{"compound": "γ-aluminum oxyhydroxide", "space_group": "Cmc2₁", "method": "GW (G0W0 from r²SCAN)", "theoretical electronic band gap [eV]": 8.9}
{"compound": "Ca on H-terminated 3-atomic-layer ZnS on Si(110)", "method": "LDA", "ΦBn [eV]": 0.435, "log10 of the density of states at midgap [per eV and cm²]": 12.51}
{"compound": "defect chalcopyrite mercury gallium selenide", "method": "HSE06+D3", "theoretical minimum direct band gap [eV]": 1.96, "mass density [g cm⁻³]": 6.30, "E_hull (compound itself excluded from the hull) [meV per atom]": -32, "observed": "smallest direct gap 1.95 eV (thiogallate, 300 K, optical), density 6.18 g/cm³ (defect chalcopyrite)"}
{"compound": "La₂AgIn", "space_group": "Fm3̄m", "method": "DFT (PBE)", "max. atomic moment [Bohr magnetons]": 0.09, "saturation magnetic polarisation Js [T]": 0.04, "absolute DOS spin polarization at EF [%]": 19, "energy of the lowest non-ferromagnetic order relative to the ferromagnetic state [meV per magnetic atom]": 2}